Calculated properties

the reaction N2H4* → NH2NH* + H* on Ru(10-15) precovered with 1.8 PhEt per nm², 1.69 nm² cell, PhEt: ethylbenzene by optB88-vdW//rev-vdW-DF2 (remark: the same calculation in rev-vdW-DF2 missed its lab check on clean surfaces' barriers; any barrier to entering the layer is left out) => ETS − E(gas-phase reactant) -0.72 eV
reaction HI* → H* + I* on Ir(111) precovered with 2.5 Me-amd per nm², 1.61 nm² cell, Me-amd: N,N'-dimethylacetamidinate by RPBE//rev-vdW-DF2 (remark: any barrier to entering the layer is left out; the saddle is mainly another motion than the bond's breaking) => ETS − E(gas-phase reactant) 0.24 eV
reaction Rh(acac)(cod)* → Rh(CH3C(O)CHC(CH2)O)(cod)* + H* on Rh(211) precovered with 7.9 NH per nm², 1.78 nm² cell, acac: acetylacetonate, cod: 1,5-cyclooctadiene by RPBE//rev-vdW-DF2 (remark: any barrier to entering the layer is left out) => ETS − E(gas-phase reactant) 1.84 eV
the reaction Mo(CH2CHCH2)Cp(CO)2* → Mo(CH2CCH2)Cp(CO)2* + H* on Mo(321) precovered with 1.8 (Cp) per nm², 1.67 nm² cell by rev-vdW-DF2 (remark: this method missed its lab check on clean surfaces' barriers) => ETS − E(gas-phase reactant) -3.96 eV